- trigonal H1 S2 Sc1 [P3m1]: r2SCAN density 2.41 g/cm³, energy above competing phases 59 meV/atom, cohesive energy 4.43 eV/atom
- tetragonal Cs2 F4 Mg1 [I4/mmm]: r2SCAN density 4.72 g/cm³, energy above competing phases 3 meV/atom, cohesive energy 4.28 eV/atom
- tetragonal B1 O4 V1 [I4̄]: r²SCAN+U density 2.50 g/cm³, energy above competing phases 17 meV/atom
- rhombohedral Hg1 In1 P1 Se1 [R3m]: r²SCAN+rVV10 density 6.54 g/cm³, energy above competing phases 29 meV/atom, cohesive energy 2.72 eV/atom
- TaW4 [R-3m]: r2SCAN density 18.75 g/cm³, energy above competing phases 2 meV/atom, cohesive energy 8.05 eV/atom, states at Fermi level 0.35 per eV per atom
- tetragonal Nb2 Pb1 Ta1 [P4/nmm]: r²SCAN+rVV10 density 11.48 g/cm³, cohesive energy 6.14 eV/atom, states at Fermi level 0.863 per eV per atom
- Co3In6Te [I4/mmm]: r2SCAN density 8.26 g/cm³, energy above competing phases 147 meV/atom, cohesive energy 3.04 eV/atom, states at Fermi level 0.31 per eV per atom
- hexagonal Ca5 Pt3 [P6₃/mcm]: r2SCAN density 6.54 g/cm³, energy above competing phases 21 meV/atom, cohesive energy 4.29 eV/atom, states at Fermi level 0.27 per eV per atom
- orthorhombic Mo1 S8 Ta3 [Pma2]: r²SCAN+rVV10 density 6.36 g/cm³, energy above competing phases 45 meV/atom, cohesive energy 5.75 eV/atom, states at Fermi level 0.21 per eV per atom
- monoclinic Be2 Mn1 O10 Si2 Y2 [P2₁/c]: r²SCAN+U density 4.35 g/cm³, energy above competing phases -18 meV/atom
- MgMnN2 [I-42d]: r2SCAN density 3.86 g/cm³, energy above competing phases 253 meV/atom, cohesive energy 4.23 eV/atom, states at Fermi level 0.35 per eV per atom
- L12 Pt₃Ge [Pm3̄m]: r2SCAN density 17.95 g/cm³, energy above competing phases 110 meV/atom, cohesive energy 5.44 eV/atom, states at Fermi level 0.35 per eV per atom